Simulation summary

formula & system & functional & remark & oxygen K-edge absorption threshold shift ΔE relative to the same atom in the absence of the defect [eV] & ΔE$_{centroid}$ (O K-edge XAS, relative to the same atom without the defect) [eV] \\
\hline
amorphous phase of InGaZnO$_{4}$ (270 K/ps quench) & O atom (neighbours Zn at 1.93 Å (which has 4 O), Zn at 2.05 Å (4 O), In at 2.18 Å (6 O), In at 2.39 Å (6 O); 2.59 Å from the defect) at an O vacancy (charge 0; the missing O was bonded to 1 In, 1 Ga and 2 Zn; nearest metals Ga at 1.5 Å, Zn at 1.8 Å, In at 2.3 Å, Zn at 2.6 Å and Ga at 3.4 Å) & r2SCAN with half a core hole & such values missed their lab check; a learned potential made the glass; the structure isn't a minimum in HSE06; includes a lasting rearrangement of the glass & -0.41 & -0.42 \\